Within AM05, KGaSiSeS3 in No. 1 (remark: doubtful) is found to have an orientationally averaged effective hole mass (harmonic average) of 1.629 m₀.

potassium bismuth sulfide in No. 164 was studied in r²SCAN (remark: without LO-TO splitting), where its highest Γ-point phonon frequency equals 255 cm-1.

1T-silicon ditelluride ((0001) in-plane biaxial strain of +2.4%) was studied in MS-PBEl, where its density of states within about 0.2 eV of the Fermi energy equals 0.476 states/eV per atom and its ⟨vF⟩ equals 3.964 10⁵ m/s.

Within r²SCAN, LiNbIrTl in No. 216 is found to have a formation energy from the elements of -0.3 eV per atom.

Ca5Te3SSe in No. 8 was studied in HSE, where its formation energy from the elements equals -2.0 eV per atom.

Within r²SCAN, tetragonal scheelite lutetium niobate is found to have a unit-cell edge length a of 5.134 Å, a c lattice constant of 10.82 Å, a crystal density of 7.731 g/cm^3, an average nearest-neighbor distance ⟨dNN⟩ of 1.944 Å and an average distance d_avg from Nb to the 4 nearest atoms of 1.876 Å.

zircon-type lanthanum vanadate was studied in HSE, where its calculated min. direct gap equals 4.703 eV.

Ti3TaN in No. 221 was studied in GGA-PBEsol, where its incompressibility equals 193 GPa.